Compound & Symmetry & Case & Method & Remark & Result \\
\hline
[InCl5(H2O)]2- in aqueous media & - & octahedral, singlet & ωB97M-V/SMD//B3LYP-D4 with no outer waters & - & highest occupied molecular orbital (HOMO) energy -9.275 eV; LUMO level (possibly a diffuse orbital) 0.278 eV; continuum solvation free energy ΔG_solv -701.1 kJ mol⁻¹; dipole moment relative to the centre of mass 6.62 D \\
a free-standing (101) film of 8 cation layers cut from polar orthorhombic (Pca21) HfO2 & - & polar axis c, with 3 NH3 taken up on each face per 36 Å² cell & PBEsol on r2SCAN+rVV10 geometries & not checked against measurements; includes the effect of the field from its faces' net charge; it may have no barrier to the lower form; only metastable & surface excess energy per unit area relative to the parent crystal and gaseous NH3 at 0 K, averaged over both sides 0.595 J/m²; formation energy relative to monoclinic P21/c bulk and gas-phase NH3 at 0 K 229.0 meV per cation; E_ads per NH3 on the clean slab (negative if exothermic) -1.041 eV \\
aqueous conversion of [RuF3(OH)2(H2O)]⁻ (octahedral, triplet) to [RuF3(OH)2(H2O)]⁻ (octahedral, singlet) & - & - & ωB97M-V/SMD//B3LYP-D4 with no outer waters & not checked against measurements & ΔG°(25 °C) 52.4 kJ mol⁻¹ \\
magnesium–silicon neutral-atom pair in isolation & - & lowest electronic state found, head-on collision, by centre-of-mass energy & scalar-relativistic CCSD(T) & not checked against measurements & minimum approach distance at an energy of 1 eV 1.942 Å; minimum approach distance at an energy of 3 eV 1.775 Å; minimum approach distance at an energy of 10 eV 1.484 Å; minimum approach distance at an energy of 30 eV 1.125 Å; minimum approach distance at an energy of 100 eV 0.809 Å; minimum approach distance at an energy of 300 eV 0.593 Å \\
ionizing collision of an electron with a free MnS molecule yielding Mn + S⁺ + 2e & - & - & r2SCAN-D4//ωB97X-D3(BJ) & not checked against measurements & minimum energy thermochemically required for the reaction at 0 K 14.14 eV \\
substitutional Cl on the O site in amorphous In-Zn-O (In:Zn = 1:2) & - & mean over sites & HSE06 (relaxed in HSE06) & a learned potential made the glass; not checked against measurements; the sites that gave a value needn't be typical & reaction energy for filling the oxygen vacancy with ½Cl2 (charge state 0 → +1, Fermi level at the CBM, negative if favorable) -1.62 eV; reaction energy for filling the oxygen vacancy with ½Cl2 (charge state +2 → +1, Fermi level at the CBM, negative if favorable) -1.66 eV \\
B20 RhGe & P213 & r2SCAN structure & hybrid DFT (HSE06) & - & vF (Fermi-surface average) 4.35 ×10⁵ m/s \\
hydroxylated bixbyite Y2O3(111), OH_br density = 3.1 nm⁻² (br = bridging) & - & reaction O-H* + MoO2Cl2 → O-MoO2Cl* + HCl (first ligand exchange), 1.94 nm² cell & r2SCAN+rVV10 & - & TS distance between the H and Cl atoms that become bonded 1.67 Å; TS distance between the Mo and O atoms that become bonded 1.87 Å; TS bond length of the O–H bond that is cleaved 1.10 Å; TS bond length of the Mo–Cl bond that is cleaved 3.07 Å; lower bound on the size of the imaginary frequency along the reaction coordinate at the TS 174 cm-1 \\
gas-phase electron-impact dissociative ionization e + Sn(O2CH)2 → Sn(O2CH)⁺ + O2CH + 2e & - & - & ωB97M-V//ωB97X-D3(BJ) & not checked against measurements & minimum energy thermochemically required for the reaction at 0 K 11.18 eV \\
bare Mo(110) substrate & - & ordered monolayer of the phosphonic acid C8H19O3P (R-PO(OH)2 → RPO3* + H2, R = octyl), 4.09 molecules per nm², 2 per cell & BEEF-vdW on rev-vdW-DF2 geometries & this kind of calculation missed its lab check; such changes were mostly too negative & work function change upon coating -1.12 eV \\
the aqueous cleavage of the Hf-O bond of Hf(OH)3-OHf(OH)3 (a cluster model of HfO2) by OH⁻ & - & 3 further explicit waters, etchant at 1 mol/L, hydrolysis & ωB97M-V/SMD//B3LYP-D4 & this method missed its lab check; the metal has fewer neighbors than in many solids, so may react far more easily than its film; the metal may hold too few waters; ωB97M-V's barriers on metals are below measured ones; forms with a further bridge, which can be much lower, were left out & overall free-energy barrier ΔG‡ (25 °C, largest climb from the reactants or any earlier minimum) 55.5 kJ mol⁻¹; log10 of the pseudo-first-order Eyring rate constant per bond in s⁻¹ at 25 °C and 1 mol/L etchant 3.1 \\
the fcc Ir(111) / L10 TiAl(101) junction & - & listed from the bottom up, matched at 4:2 surface cells, strained by up to 2.5%, close-packed rows parallel & RPBE & the same calculation in r2SCAN missed its lab check; an idealized interface & work of adhesion between lower Ir and upper TiAl 4.78 J/m² \\
complex formation equilibrium [Ru(H2O)6]³⁺ + C3H2O4²⁻ ⇄ [Ru(C3H2O4)(H2O)4]⁺ + 2 H2O in aqueous medium & - & ligand, in any protonation state: malonate & PBE0-D3(BJ)/SMD//B3LYP-D4 with no outer waters & the same calculation in ωB97M-V/SMD missed its lab check; the method's mean absolute error on like measurements is 8.8 log units & log10 of the stability constant at 25 °C 28.0 \\
surface reaction CH3C(CH)NC(CH3)(O)NC(CH2)CH2_ads → CH3C(CH)NC(CH3)NC(CH2)CH2_ads + O_ads on single-crystal Cu(111) & - & - & optB88-vdW//rev-vdW-DF2 & the same calculation in rev-vdW-DF2 missed its lab check & activation energy from the adsorbed reactant 0.31 eV \\
amorphous Al2O3 with 7.2 OH per 100 Å² of surface & - & full inhibitor layer of butylamine (bound by BuNH2 + OH* → C4H10N* + H2O), 1.11 nm² cell, 3.6 molecules per nm² & ωB97M-V//r2SCAN+rVV10 & r2SCAN+rVV10 missed its lab check on layers' densities and losses; one patch of a glass that a learned potential made; some protons have moved; the full layer is unfavourable at 200 °C and 100 Pa; the slab has a lower form & average ΔE of reaction per molecule -0.04 eV; ΔE for re-adding the most weakly bound molecule to the layer 0.20 eV \\
low-density a-InGaZnO4 (ρ = 5.53 g/cm³) & - & O atom (bonded to 1 In and 2 Ga; 3.68 Å from the defect) at interstitial H (charge -1; as H on metal; nearest metals Zn at 1.7 Å, In at 1.9 Å, Zn at 2.9 Å, In at 2.9 Å and In at 3.4 Å) & DFT (r2SCAN) & such values missed their lab check; a learned potential made the glass; usually not the lowest form at this charge & nuclear quadrupole coupling constant C_Q of ¹⁷O 5.73 MHz; EFG asymmetry parameter η 0.32 \\